| Formula | Symmetry | System | Method | Specific surface energy [J/m^2] |
|---|---|---|---|---|
| La4Sb3O4 | I4/mmm | (103) surface, another cut | r²SCAN+rVV10 | 0.75 |
| Zr2Fe3Al (10-11) surface | No. 194 | - | r²SCAN | 2.36 |
| ZrTaC2 (100) surface | No. 141 | - | r²SCAN+rVV10 | 1.90 |
| Na3Sr2SbO6 | Fddd | (010) surface | r²SCAN | 0.67 |
| TmNbSi | P4/nmm | (001) surface | r²SCAN | 1.07 |
| B2 ScPd (111) surface | - | - | PBEsol | 1.54 |
| pilsenite (Bi4Te3) | - | (10-14) slab | r²SCAN+rVV10 | 0.50 |
| DyPt2In (10-13) surface | No. 194 | - | PBEsol | 1.35 |